Crystal & Symmetry & Case & Functional & RPBE reaction energy for formation from the competing phases [meV/atom] \\
\hline
LiBPO4F & P21 & compare: mixture & RPBE against the same mixture & -12 \\
LaCo$_3$Ni$_2$ & P6/mmm & compare: mixture & RPBE against the same mixture & 58 \\
CsCl-type ScCu & - & compare: mixture & RPBE against the same mixture & -40 \\
Na3ThCl7 & P63mc & compare: mixture & RPBE against the same mixture & 20 \\